[DFT-r2SCAN] Al10Mn2U [Cmcm]: electronic density of states at the Fermi level N(E_F) = 0.48 per eV per atom
[DFT-r2SCAN] Zr3Se [Pnma]: interband imaginary permittivity ε″ at 3 eV = 16, interband imaginary permittivity ε″ at 5 eV = 7.5
[DFT-r2SCAN] CuRhMg4 [I422]: rhodium 4d density of states at the Fermi energy per eV per rhodium atom = 0.21, copper 3d density of states at the Fermi energy per eV per copper atom = 0.021
[r²SCAN shifted to the HSE06 gap] PdLiNaF5 [C2/c]: refractive index n (λ → ∞) = 1.68, electronic contribution to the dielectric constant = 2.83, real part of the complex refractive index at 589 nm = 1.79, Δn(λ → ∞) = 0.323, 589 nm birefringence = 0.539, threshold energy for direct absorption of 1 per micrometer = 2.88 eV
[DFT-HSE06] Ba3Al2MoO8 [P-3m1]: calculated minimum direct band gap = 1.82 eV
[r²SCAN+rVV10] Sc2Cs3Br9 [P63/mmc]: energy above the convex hull = 0.0 meV atom⁻¹, cohesive energy = 3.80 eV atom⁻¹, crystallographic density D_x = 4.20 g/cm^3
[DFT-r2SCAN] NbTi [P21/m]: titanium 3d density of states at the Fermi energy per eV per titanium atom = 1.18, niobium 4d density of states at the Fermi energy per eV per niobium atom = 0.90
[r²SCAN+rVV10] SnIn4S7 [Pc]: sulfur 3p occupation number per atom = 4.6, VBM-referenced center of mass of the occupied S 3p partial DOS = -2.22 eV
[r²SCAN+rVV10] Nb3Bi2Se6 [P63/mcm]: E_f = -0.82 eV atom⁻¹
[DFT-r2SCAN] Ta3Hf2Ge4 [P21/c]: DOS at E_F with SOC = 0.34 per eV per atom
[DFT-r2SCAN] Ta6Mo [R-3m]: resistivity × MFP, worst axis = 7.55 ×10⁻¹⁶ Ω m²
[r²SCAN+rVV10] Cs4Y3PaS8 [R-3m]: atomic volume = 28.7 Å³/atom
[r²SCAN+rVV10] C15H12N2O [P-1]: a-axis electron effective mass = 1.7 m_e
[DFT-r2SCAN] AgCaSb [P-62m]: silver 4d occupation number per atom = 9.9, centre of gravity of the occupied Ag 4d states with respect to the Fermi energy = -5.36 eV, antimony 5s occupation number per atom = 1.7, centre of gravity of the occupied Sb 5s states with respect to the Fermi energy = -10.03 eV, antimony 5p occupation number per atom = 4.6, centre of gravity of the occupied Sb 5p states with respect to the Fermi energy = -2.97 eV
[DFT-r2SCAN] GaZn4Ca5 [P4/mmm]: bare intraband plasma frequency ħω_p = 5.76 eV, unscreened plasma energy (minimum over polarisation directions) = 5.35 eV, position of the lowest plasmon resonance = 11.43 eV, −ε_1/ε_2 at 633 nm = 0.35, solar-weighted absorptance of an optically thick sample = 30 %, daylight transmittance of a 10 nm film = 37 %
[r²SCAN+SOC] C12H22N4 [P-1]: r2SCAN E_g w/ SOC = 3.31 eV
[DFT-r2SCAN] Fe5Co3 [C2/m]: mean Bader atomic volume of iron = 11.3 Å³, mean Bader atomic volume of cobalt = 11.8 Å³
[r²SCAN+rVV10] InRb2HCl6 [Cm]: density-of-states mass of conduction electrons = 0.62 m_e, 300 K effective density of conduction-band states N_C = 1.2e+19 cm^-3, CB1–CB2 separation = 2.45 eV, effective mass of a hole (m*_h) = 4.2 m_e, density of states effective mass of holes = 9.3 m_e, effective valence band density of states (300 K) = 7.1e+20 cm^-3
[r²SCAN+rVV10] C12H14N4O4 [P-1]: m_e* = 4.50 m_e
[r²SCAN+rVV10 shifted to the HSE06 gap] Bi2AcLi2K [P-3m1]: calculated absorption threshold measured from the band-gap energy = 0.44 eV, threshold energy for direct absorption of 10 per micrometer = 1.62 eV, direct absorption coefficient at 589 nm = 49 per μm, ideal PCE at 0.5 μm absorber thickness (direct transitions only) = 20.6 %
[DFT-r2SCAN] Au4CuTi [Pmmm]: magnitude of the Cu quadrupole coupling constant = 4.21 MHz, Cu NQR frequency ν_NQR (highest line) = 2.10 MHz
[DFT-HSE06] TiLa6Ge2S14 [P3]: calculated minimum direct band gap = 1.43 eV
[DFT-r2SCAN] NiFe5 [Cmmm]: elastic modulus c44 = 60.2 GPa, elastic modulus c55 = 116 GPa, elastic modulus c66 = 103 GPa
[DFT-r2SCAN] Ca2As3 [P2/c]: arsenic 4s occupation number per atom = 1.8, VBM-referenced center of mass of the occupied As 4s partial DOS = -10.46 eV, arsenic 4p occupation number per atom = 4.0, VBM-referenced center of mass of the occupied As 4p partial DOS = -2.53 eV